## one Sb atom replacing one Sc atom 2.6 Å under the Sc-terminated (010) face of ScSi, lattice parameters c < a < b
RPBE on rescaled rev-vdW-DF2 geometries results
remark: the same calculation in rev-vdW-DF2 missed its lab check on pure metals
substitution energy (Sb taken from gaseous SbH3 minus 3/2 H2, Sc returned to solid Sc): 1.93 eV
segregation energy (from the like site 4.8 Å deep, negative if this site is favored): -0.23 eV